DFT results

BBiSi2 in I-42d, tetragonal | DFT (LDA) (remark: doubtful: it includes the strain energy of another functional's geometry) | ΔHf: 0.3 eV per atom